{"formula": "nitrogen", "sg": "P-1", "case": "-0.75% axial strain in the [010] direction", "xc": "r2SCAN+D3(BJ)", "average electron effective mass [mₑ]": 1.31}